Computed values

gas-phase reaction Mo(OiPr)6 → MoH(OiPr)5 + Me2CO | ωB97M(2)//PBE0-D3(BJ) (remark: not checked against measurements) | reaction enthalpy at 298 K 137.8 kJ/mol
pristine W(110), butanal adsorbed, 1.13 nm² periodic slab model | transition-state theory on rev-vdW-DF2//r²SCAN+rVV10 (remark: this method missed its lab check on desorption) | Arrhenius activation energy of molecular desorption (250 °C) 2.34 eV | log10 of the rate constant of molecular desorption in s⁻¹ (150 °C) -9.1 | log10 of the rate constant of molecular desorption in s⁻¹ (250 °C) -3.8 | log10 of the rate constant of molecular desorption in s⁻¹ (350 °C) -0.2 | log10 of the rate constant of molecular desorption in s⁻¹ (450 °C) 2.4
bixbyite In2O3 in Ia-3, No. 206, H dopant on an O site, N_defect = 1e20 cm^-3, charge state +1, free-carrier scattering omitted | PBEsol (partly with r²SCAN force constants) + T-matrix and Boltzmann transport (remark: the same calculation in r2SCAN missed its lab check on dopants that give free carriers; the defect's scattering is probably a little low; rough, as an atom is too loosely held to be harmonic) | lattice thermal conductivity at 300 K (with only the defect's force-constant change) 9.58 W/(m K)
bare bixbyite Y2O3(111), O atom (in C2H3O2; bonded to C, and to Y of the surface) of reacted acetic acid (split into C2H3O2 (on Y) and H (on O)), coverage 0.52 per nm² | r²SCAN on r²SCAN+rVV10 geometries (remark: other products may be lower) | Bader charge of O (ground state) -1.28 e | Bader charge of O (with the core hole, counting its charge) -0.73 e | adsorbate's gain of Bader electrons with the core hole (which overstates the charge transfer) 0.15
diamond cubic Si, native Si interstitial, charge -1, spin 1/2, about C2v symmetry, nucleus: Si with 4 Si at 2.34 to 2.35 Å, 3.98 Å from the atom with the most spin, mean of 4 alike | r²SCAN on HSE06 geometries (remark: probably depends on the cell's size; sensitive to the k-mesh; the isotropic part lacks core polarization) | isotropic ²⁹Si hyperfine coupling a -38.7 MHz | axial ²⁹Si hyperfine coupling b (A∥ = a + 2b) -0.48 MHz
gas-phase dissociative ionization e⁻ + BMe(NEt2) → BMe⁺ + NEt2 + 2 e⁻ | PBE0-D3(BJ)//ωB97X-D3(BJ) (remark: not checked against measurements) | thermochemical threshold energy at 0 K 12.82 eV
a free-standing (100) film of 6 cation layers cut from antipolar orthorhombic (Pbca) HfO2, indexed on a 10.0 × 5.2 × 5.0 Å cell, with 1 NH3 taken up on each face per 26 Å² cell | LDA on r²SCAN+rVV10 geometries (remark: not checked against measurements; sensitive to the arrangement of H) | magnitude of the difference between its faces' vacuum levels 0.01 eV
gaseous AgEt | ωB97M-V//PBE0-D3(BJ) | ground-state spin multiplicity 1
solid-to-gas transition of Ga2(NiPr2)2H4, molecular crystal, space group C2/c, Z = 2 in the primitive cell, hypothetical structure based on the Al analogue | rev-vdW-DF2 (remark: this method missed its lab check on differences between like compounds; probably too high, as the crystal has no thermal expansion or disorder; a very soft mode may overstate the entropy and pressure) | sublimation entropy at 298 K and 1 bar 216 J/(mol K)
Al(CH3CH(CH3)O)(N(CH3)2)2 adsorbed on Al-terminated γ-TiAl(110) | detailed balance with unit sticking on optB88-vdW//rev-vdW-DF2 (remark: the same calculation in rev-vdW-DF2 missed its lab check on binding energies) | log10 of the desorption rate constant in s⁻¹ (200 °C) -11.3 | log10 of the desorption rate constant in s⁻¹ (300 °C) -5.6 | log10 of the desorption rate constant in s⁻¹ (400 °C) -1.6
Y-doped wurtzite GaN with Y on 50% of cation sites, stress-free, single Ga24Y24N48 special quasirandom structure, collective polarization reversal through the hexagonal-BN-like intermediate | r2SCAN | spontaneous polarization (half the charge switched along c) 83.7 μC/cm²
clean molybdenum (110) surface, ordered monolayer of the thiol C8H18S (R-SH → RS* + ½ H2, R = octyl), areal density 4.77 nm⁻², 1-molecule supercell | optB88-vdW on rev-vdW-DF2 geometries (remark: this kind of calculation missed its lab check; such changes were mostly too negative; noisy by about 0.05 eV) | change in work function on coating -2.02 eV
otherwise clean Si(001)-2×1 with one Sb atom in the nearest like top site not bonded to the site, reaction H* + H* → H2(g) (recombinative desorption) at neighbouring atoms of two dimers in one row (Si-H and Si-H), 2.36 nm² simulation cell | RPBE//r²SCAN+rVV10 (remark: r2SCAN+rVV10 missed its lab check on barriers; a bare dimer is flat rather than buckled in some state) | activation barrier 2.08 eV | reverse barrier (from the adsorbed products) 0.14 eV
amorphous InGaZnO4 (cooled at 3 K/ps), Zn atom (bonded to 4 O; 3.93 Å from the defect) at an O vacancy holding two H (charge +2; as one H on metal and a hydroxyl; the missing O was bonded to 3 In and 1 Zn; nearest metals In at 2.1 Å, In at 2.1 Å, In at 2.6 Å, Zn at 2.7 Å and Ga at 3.2 Å) | r2SCAN (remark: not checked against measurements; a learned potential made the glass; without the cell's charged background, about 0.2 eV higher per unit of positive charge; with the core hole its sign may differ) | initial-state Zn 1s binding-energy shift (relative to its element's mean in the defect-free film) -0.05 eV | initial-state Zn 1s binding-energy shift (relative to the same atom without the defect) 0.23 eV
ionization of [Ru(NH3)5(H2O)]²⁺ in water to H⁺ and the conjugate base [Ru(NH3)5(OH)]⁺ | PBE0-D3(BJ)/SMD//B3LYP-D4 with no outer waters and a literature proton hydration energy (remark: the same calculation in ωB97M-V/SMD missed its lab check; the method's mean absolute error on like measurements is 4.1 log units) | pKa at 25 °C 16.8
TiO2 with a rutile-type crystal structure, (100) film clamped to the lattice of IrO2, space group Pnn2, the ideal rutile cell's axes | PBEsol (remark: the same calculation in PBEsol on the r2SCAN+rVV10 structure missed its lab check) | optical permittivity along a 7.28 | optical permittivity along b 7.13 | optical permittivity along c 7.15